fluorinated m-HfO2(-111) with 18.3 F/nm², reaction Hf* + 4 F* + 3 HCOOH(g) → Hf vacancy + HfF(HCOO)3(g) + 3 HF(g) at a top Hf atom (originally bonded to 6 F; already out on the surface, 6.3 Å from its lattice site), reconstructed surface, 1.31 nm² cell | ωB97M-V//r2SCAN+rVV10 (remark: r2SCAN+rVV10 missed its lab check on which materials etch; the surface has many rebuilt forms, and lower ones may exist; the surface is metastable, as it has a lower form) | net reaction energy per atom removed 2.89 eV
β-ZrF4(100) + 1 ZrF4 unit, reaction Zr* + 4 F* + H2(g) → ZrHF3(g) + HF(g) at the added Zr atom (originally bonded to 6 F), A = 1.54 nm² per surface cell | rev-vdW-DF2//r2SCAN+rVV10 (remark: r2SCAN+rVV10 missed its lab check on which materials etch) | net reaction energy per atom removed 3.54 eV
(110) surface of ZnF2 with one extra ZnF2 unit, reaction Zn* + 2 F* + 2 HBr(g) → ZnBr2(g) + 2 HF(g) at the added Zn atom (originally bonded to 5 F), A = 1.65 nm² per surface cell | ωB97M-V//r2SCAN+rVV10 (remark: r2SCAN+rVV10 missed its lab check on which materials etch) | net reaction energy per atom removed 0.70 eV
(01-12) GaF3 at the fivefold site, reaction Ga* + 3 F* + DME(g) → Ga vacancy + GaF3(DME)(g) (DME = 1,2-dimethoxyethane) at a top Ga atom (originally bonded to 5 F), A = 2.01 nm² per surface cell | RPBE//r2SCAN+rVV10 (remark: not checked against measurements) | net reaction energy per atom removed 1.61 eV
InF3(01-12), reaction In* + 3 F* + 2 CH3CN(g) → In vacancy + InF3(CH3CN)2(g) at a top In atom (originally bonded to 6 F), 1.17 nm² cell | RPBE//r2SCAN+rVV10 (remark: not checked against measurements) | net reaction energy per atom removed 2.17 eV
LaCl3(10-10) surface, reaction La* + 3 Cl* + 2 H2O(g) → La vacancy + LaCl(OH)2(g) + 2 HCl(g) at a top La atom (originally bonded to 8 Cl), A = 1.96 nm² per surface cell | HSE06-D3(BJ)//r2SCAN+rVV10 (remark: r2SCAN+rVV10 missed its lab check on which materials etch) | net reaction energy per atom removed 6.38 eV
ScF3(100) at its sixfold site, reaction Sc* + 3 F* + TMEDA(g) → Sc vacancy + ScF3(TMEDA)(g) (TMEDA = tetramethylethylenediamine) at a top Sc atom (originally bonded to 6 F), 1.62 nm² cell | rev-vdW-DF2//r2SCAN+rVV10 (remark: not checked against measurements; includes a rearrangement of the surface; the vacancy's form may be peculiar to r2SCAN+rVV10) | net reaction energy per atom removed 2.18 eV
bulk TiO2 (I41/amd), etch reaction TiO2(s) + 4 CF3COOH(g) → Ti(CF3COO)4(g) + 2 H2O(g) | RPBE//r2SCAN+rVV10 (remark: only r2SCAN+rVV10 has a lab check's verdict; the last uptake includes an O atom's return to its site) | net reaction energy per atom removed 0.79 eV
β-phase ZrF4(-111), reaction Zr* + 4 F* + 2 HNMe2(g) → Zr vacancy + ZrF2(NMe2)2(g) + 2 HF(g) at a top Zr atom (originally bonded to 6 F), A = 1.80 nm² per surface cell | ωB97M-V//r2SCAN+rVV10 (remark: r2SCAN+rVV10 missed its lab check on which materials etch) | net reaction energy per atom removed 5.09 eV
α-AlF3(01-12) plus one AlF3 unit, reaction Al* + 3 F* + 3 Hdmae(g) → Al(dmae)3(g) + 3 HF(g) (dmae = 2-dimethylaminoethoxide) at the added Al atom (originally bonded to 5 F), A = 1.92 nm² per surface cell | RPBE//r2SCAN+rVV10 (remark: r2SCAN+rVV10 missed its lab check on which materials etch) | net reaction energy per atom removed 2.77 eV
MgF2(110), reaction Mg* + 2 F* + THF(g) → Mg vacancy + MgF2(THF)(g) at a top Mg atom (originally bonded to 5 F), 1.58 nm² cell | RPBE//r2SCAN+rVV10 (remark: not checked against measurements) | net reaction energy per atom removed 3.41 eV
PdCl2(s) (Pnnm), etch reaction PdCl2(s) + CH3CN(g) → PdCl2(CH3CN)(g) | rev-vdW-DF2//r2SCAN+rVV10 (remark: only r2SCAN+rVV10 has a lab check's verdict) | net reaction energy per atom removed 1.35 eV
SnF4(001) surface, reaction Sn* + 4 F* + 2 SiI4(g) → Sn vacancy + SnF2I2(g) + 2 SiFI3(g) at a top Sn atom (originally bonded to 6 F), A = 1.65 nm² per surface cell | RPBE//r2SCAN+rVV10 (remark: r2SCAN+rVV10 missed its lab check on which materials etch) | net reaction energy per atom removed -0.85 eV
HfF4(-111), reaction Hf* + 4 F* + Zn(C2H5)2(g) → Hf vacancy + HfF3(C2H5)(g) + ZnF(C2H5)(g) at a top Hf atom (originally bonded to 6 F), 1.78 nm² cell | HSE06-D3(BJ)//r2SCAN+rVV10 (remark: r2SCAN+rVV10 missed its lab check on which materials etch) | net reaction energy per atom removed 3.81 eV